Formula & Space group & System & Functional & Remark & Result & observed \\
\hline
ordered Hf$_{0.75}$Ti$_{0.25}$B & Cmmm & at 12 GPa & GGA-PBEsol & - & volume 12.5 A^3/atom & - \\
Ta$_2$Li$_{16}$P$_8$O & R-3 & - & WC & - & calculated E$_g$ (direct) 1.896 eV & - \\
WNbSe$_4$ & P-6m2 & -1.2% biaxial strain in the (0001) plane & GFN1-xTB (tight binding) & without LO-TO splitting & highest phonon wavenumber at q = 0 (without LO–TO splitting) 301 cm^-1 & - \\
ordered MgS$_{0.2}$Te$_{0.8}$ & R3m & - & MACE-MPA-0 (machine-learned potential) & - & volume 32.0 A^3/atom & - \\
ordered Hf$_{0.25}$Ti$_{0.75}$O$_2$ & C2/m & -0.75% uniaxial strain along [001] & PET-OMat-S+D3(BJ) (machine-learned potential) & - & E(ε) − E(0) 0.255 meV atom⁻¹; uniaxial stress σ (positive in tension) -0.972 GPa & - \\
GeSi$_8$C$_3$ & Cm & - & PET-MAD-S 1.6 (machine-learned potential) & - & ΔE$_f$ 0.39 eV atom⁻¹ & - \\
hexagonal close-packed aluminum & - & -0.8% biaxial strain in the (0001) plane & GGA-PBE & without LO-TO splitting & highest phonon wavenumber at q = 0 (without LO–TO splitting) 313 cm^-1 & - \\
TiGeO$_4$ & F-43m & - & GGA-PBE & - & mass density 2.182 g cm⁻³; average nearest-neighbour interatomic distance 1.772 Å; length of lattice vector a 8.251 Å; mean bond length between the Ti site and its 4 nearest neighbours 1.809 Å & - \\
GaIn$_6$Te$_6$Se & R3m & +2% biaxial strain in the (0001) plane & GGA-PBE & - & D(E) averaged from about 0.4 eV below to about 0.4 eV above E$_F$ 0.410 states/eV per atom & - \\
ordered Sc$_{0.4}$In$_{0.2}$Ga$_{0.4}$N & R-3m & - & GGA-PBE & - & m$_h$* (harmonic average over directions) 0.703 m_e & - \\
3C-silicon carbide & F-43m & - & LDA & - & length of lattice vector a 4.340 Å; mass density 3.258 g cm⁻³; average nearest-neighbour interatomic distance 1.879 Å & a = 4.358 Å (β), density 3.22 g/cm³ (3C, 300 K) \\
pyrite FeS2 & Pa-3 & - & GW (G₀W₀@PBE) & doubtful: the step to a band edge, which was taken from another method's bands, may not hold here & calculated energy band gap 0.00 eV & - \\